r²SCAN+rVV10//rev-vdW-DF2 gives the dissociation of adsorbed SiCl2N(CH3)2 into adsorbed SiClN(CH3)2 and Cl on the Si/Ti-terminated Ti5Si3(0001) surface (remark: not checked against measurements; run without spin, with rev-vdW-DF2's change with spin added; the program warned about an electronic state) a surface reaction energy ΔE, each adsorbate in its own cell of -1.31 eV.
PW6B95-D3(BJ)//ωB97X-D3(BJ) gives the gas-phase ligand exchange Nb((CH3)3CN)(N(CH3)2)3 + Si2H6 → NbH((CH3)3CN)(N(CH3)2)2 + CH3N(CH3)SiH2SiH3 (remark: not checked against measurements) a heat of reaction ΔH at 298 K of 50.1 kJ mol⁻¹.
HSE06 gives substitutional Os on the Ti site in rutile titanium dioxide (charge -1, spin 1/2, about C2h symmetry, nucleus: O with 2 Ti at 1.89 to 1.95 Å and 1 Os at 2.02 Å, 2.02 Å from the atom with the most spin, mean of 2 alike) a ¹⁷O principal hyperfine coupling constant (smallest in magnitude) of 3.16 MHz, a ¹⁷O HFC principal value Aii (second largest in magnitude) of 5.51 MHz, a principal component of A(¹⁷O) with the largest absolute value of -13.3 MHz and an A_iso^core(¹⁷O) of 4.18 MHz.
r²SCAN gives As on the Ga site next to substitutional S on the As site in gallium arsenide (GaAs) (charge state +1) a QTAIM charge of a single As atom 1.5 Å away from the defect centre of 0.17 e, a mean Bader charge on 3 Ga atoms at 3.0 Å from the defect centre of 0.78 e, a mean Bader charge on 3 As atoms at 3.4 Å from the defect centre of -0.50 e, a mean Bader charge on 5 Ga atoms at 4.3 Å from the defect centre of 0.67 e and a mean Bader charge on 3 As atoms at 4.9 Å from the defect centre of -0.65 e.